PbSi3 (P-4m2)
functional: r²SCAN
remark: metallic, and in good metals electrons carry most of the heat; the lattice part leaves out scattering by electrons, so may be too high
lowest optical-branch frequency at the BZ center (negative for an imaginary mode): 85.62 cm⁻¹
isotropic average of the lattice thermal conductivity tensor at 300 K: 40.22 W/(m K)
κ$_{L}$ perpendicular to c at 300 K: 45.19 W/(m K)
orientation-averaged phonon thermal conductivity at 300 K for isotopically pure material: 41.54 W/(m K)